Calculated properties

Calculations on the Zn vacancy in monoclinic InGaZnO₄ in P2/m (Ga and Zn ordered in rows, charge +1, spin 1/2, about C1 symmetry, nucleus: In with 6 O at 2.09 to 2.37 Å, 2.37 Å from the atom with the most spin) with PBEsol on HSE06 geometries (remark: the state is in doubt; the isotropic part lacks core polarization) yield a Fermi contact hyperfine parameter a of ¹¹⁵In of -25.5 MHz and an axial component of the ¹¹⁵In hyperfine tensor, (A∥ − a_iso)/2 of 7.45 MHz.